DFT results

HSE06 on r2SCAN geometries predicts that a Ga atom (bonded to 6 O; 3.11 Å from the defect) at an O vacancy with one H 3.6 Å away (charge -1; as H on metal; the missing O was bonded to 1 In and 2 Ga; the metals nearest to the vacant site are In at 1.5 Å, Ga at 1.7 Å, In at 2.5 Å, Ga at 3.0 Å and Ga at 3.3 Å) in amorphous In-Ga oxide (In:Ga = 1:2) (remark: such values missed their lab check; a learned potential made the glass; metals trap two of the electrons, and in HSE06 such forms are almost never as stable as charge +1) has a ⁷¹Ga quadrupolar coupling constant C_Q of 19.3 MHz. ωB97M-V//ωB97X-D3(BJ) gives the gas-phase oxidative addition Ir(hfac)(CO) + H2O → IrH(hfac)(OH)(CO) (hfac: hexafluoroacetylacetonate) (remark: this method missed its lab check on transition metals' reaction enthalpies) a ΔH_rxn at 298 K of -118.8 kJ mol⁻¹, a reaction free energy ΔG at 100 °C and 1 bar of -62.4 kJ mol⁻¹, a reaction free energy ΔG at 200 °C and 1 bar of -47.2 kJ mol⁻¹, a reaction free energy ΔG at 300 °C and 1 bar of -32.1 kJ mol⁻¹ and a reaction free energy ΔG at 400 °C and 1 bar of -17.2 kJ mol⁻¹. rev-vdW-DF2 predicts that an ordered monolayer of the alcohol C8H18O (R-OH → RO* + ½ H2, R = octyl) on adsorbate-free Cu(100) surface (4.51 molecules per nm², 2 per cell) has a gauche defect count of the molecular tails of 0 per cell, a mean number of adsorbate–substrate bonds of 4 per molecule and a mean bond length between adsorbate O and surface Cu of 2.18 Å. HSE06 gives a Ga vacancy near the interface of Al2O3 on As-terminated In0.5Ga0.5As(001) (8.4 Å into the In0.5Ga0.5As from interface 2, the lower As-terminated (001) face of In0.5Ga0.5As against Al2O3, at a site bonded to 4 As, Fermi level at the VBM of In0.5Ga0.5As, against α-Ga) (remark: one site in one model; the defect moves or rebonds away from this site; not converged with the cell's size; a hybrid's energy for a metal is a doubtful reference; not checked against measurements) an E^f (q = +1) of 2.50 eV.